Calculated properties

HSE run on gallium nitride, Ga on the N site (Ga(N)), charge -1, spin 1/2, about Cs symmetry, nucleus: Ga with 3 N at 1.94 to 1.99 Å and 1 Ga at 2.22 Å, 2.22 Å from the atom with the most spin, mean of 2 alike finished: ⁶⁹Ga nuclear quadrupole coupling eQV_zz/h = -19.8 MHz, ηQ = 0.69, ∫(ρ↑ − ρ↓) dV over the atom's Voronoi cell = 0.064 electrons, site-projected net spin of s character (PAW sphere) = 0.011 electrons, l = 1 component of the spin population in the atom's PAW sphere = 0.029 electrons, atomic d spin population ρd (PAW sphere) = 0.007 electrons
r²SCAN on HSE06 geometries run on IGZO [P2/m, No. 10], Rh dopant on a Ga site (Rh(Ga)), Ga and Zn ordered in rows, charge +1, spin 1/2, about Cs symmetry, nucleus: Ga with 4 O at 1.88 to 1.91 Å, 3.15 Å from the atom with the most spin (remark: the sign means little, as η is near 1) finished: ⁶⁹Ga nuclear quadrupole coupling eQV_zz/h = 8.09 MHz
HSE run on monoclinic gallium oxide, O–Al complex (O(i)–Al(Ga)), charge -1, spin 1/2, on the Ga site with 6 O at a mean 2.00 Å, about C1 symmetry, nucleus: Ga with 6 O at 1.93 to 2.15 Å, 2.54 Å from the atom with the most spin (remark: this charge is never the stable one) finished: ⁶⁹Ga nuclear quadrupole coupling eQV_zz/h = 20.5 MHz, ηQ = 0.66, ∫(ρ↑ − ρ↓) dV over the atom's Voronoi cell = -0.005 electrons, site-projected net spin of s character (PAW sphere) = -0.002 electrons, l = 1 component of the spin population in the atom's PAW sphere = -0.003 electrons, atomic d spin population ρd (PAW sphere) = -0.001 electrons